Computed values

- SrZr(PO4)2 (P-1), temp. 600 K: DFT (r2SCAN) phononic part of the thermal conductivity for heat flow along the crystallographic a axis 1.5 W m⁻¹ K⁻¹, κ_L along b 1.1 W m⁻¹ K⁻¹, lattice thermal conductivity along the c axis 1.1 W m⁻¹ K⁻¹
- BaInGaF6 (P3m1): DFT (r2SCAN) single-axis rms displacement u_rms (Ba, 298 K) 0.118 Å, single-axis rms displacement u_rms (In, 298 K) 0.144 Å, single-axis rms displacement u_rms (Ga, 298 K) 0.098 Å, single-axis rms displacement u_rms (F, 298 K) 0.139 Å
- BaSe2S (P-42_1m): DFT (r2SCAN) powder SHG coefficient 2.79 pm/V, largest nonlinear optical coefficient d with fundamental and second harmonic polarised in the same direction 3.81 pm/V, Miller coefficient 0.018 pm/V
- TiSe5 (Cmcm), temp. 600 K: r2SCAN+rVV10 third-order anharmonic force in classically sampled thermal configurations as a percent of the harmonic force 25, four-phonon share of heat-carrying phonon scattering in per cent 15, percentage contribution of tunneling to thermal conductivity 9